* V2Ni2Pt (Immm, orthorhombic): DFT (r2SCAN) atomic volume 12.5 Å^3/atom
* ThAl3(30-31) surface (P63/mmc, hexagonal): DFT (r2SCAN) surface energy σ 1.30 J/m2
* scheelite HfGeO4: DFT (r2SCAN) formation energy -2.84 eV per atom
* K2ZnSi4 (P-4m2, tetragonal): hybrid DFT (HSE06) magnetization M 0.00 μ_B/atom
* Pb3O2(OH)2 (P-421c, tetragonal): vdW-DF-cx calculated VBM–CBM gap 2.80 eV
* ZrIn26(101) surface (I4/mmm, tetragonal): DFT-PBEsol surface energy σ 0.44 J/m2
* Sr2OSe (Pmmn, orthorhombic): DFT (r2SCAN) magnetization M 0.00 μ_B/atom
* Tl2Ti2O5 (C2/m): hybrid DFT (HSE06) calculated minimum direct energy gap 3.34 eV, calculated E_gap with SO coupling 3.19 eV
* Ti2Cd2B3(0001) surface (P-3m1, trigonal): DFT (r2SCAN) (remark: on (0001), next to Cd) r2SCAN dissociative adsorption energy of H2 (adjacent fragments) 1.12 eV
* Ga2SeS (P321): hybrid DFT (HSE06) calculated minimum direct energy gap 2.26 eV
* ZrIrBe (P-62m, hexagonal): DFT (r2SCAN) magnetization M 0.00 μ_B/atom
* Sc3Cu5(104) surface (P4/mmm, tetragonal): DFT-PBEsol surface energy σ 1.64 J/m2